Calculated properties

We ran r2SCAN+rVV10 on a surface Cu atom (bonded to O, and to O of the adsorbate; 0.6 Å below the adsorbate-free surface's top heavy atom) beside intact adsorbed MeOH on bare, unpassivated (111) Cu2O (adsorbed at an areal density of 0.81/nm²) (remark: another termination may be more stable; the surface is metastable, as it has a lower form; includes a rearrangement of the slab) and found that its bond length d(Cu-O) is 1.85 Å and its Cu–O(ads) bond length is 1.92 Å.